Calculated properties

* structural model 2 of SiO₂ on (001)-oriented Si, Si atom (bonded to 2 O at 1.65 to 1.67 Å and 2 Si at 2.33 to 2.45 Å; 4.3 Å from the defect's centre; 0.4 Å into the amorphous SiO2 from the interface) at interstitial H (charge -1; 3.1 Å into the Si from the interface) in a stack: HSE06 (remark: one small model of the interface) intrinsic-atomic-orbital (IAO) charge of Si (ground state) 1.04 e
* HfO₂/SiO₂/Si(110), Si atom (bonded to 4 O at 1.59 to 1.63 Å; 2.4 Å into the amorphous SiO2 from the Si/SiO2 interface at the channel's upper face) in a stack: HSE06 (remark: one small model of the interface) intrinsic-atomic-orbital (IAO) charge of Si (ground state) 1.81 e
* SiO₂ on the {0001} faces of 4H-SiC, Si atom (bonded to 1 O at 1.64 Å and 3 C at 1.88 to 1.89 Å; 2.2 Å from the defect's centre; 0.3 Å into the 4H-SiC from the interface at the C face (000-1) of 4H-SiC) at interstitial C (charge 0; 2.4 Å into the 4H-SiC from the interface at the C face (000-1) of 4H-SiC) in a stack: HSE06 (remark: one small model of the interface) intrinsic-atomic-orbital (IAO) charge of Si (ground state) 1.33 e